Computed values

formula & symmetry & system & method & remark & result \\
\hline
GaAlN2 & P3m1 & (11-20) surface, 9.4 Å film & PBEsol+D3 & doubtful: it includes the strain energy of another functional's geometry & surface formation energy 2.52 J/m² \\
HfZrGe2O8 & I-4m2, no. 119 & - & HSE06@PBE & - & computed electronic band gap 6.21 eV \\